Computed values

AlAs₃Ga₃N [Pmm2] | PBEsol | density of electronic states g(E) within roughly 0.2 eV on either side of the Fermi level 0.044 states/eV per atom
AuN₂SiTi₄ [P6̄m2] | mBEEF | density of electronic states g(E) within roughly 0.2 eV on either side of the Fermi level 0.407 states/eV per atom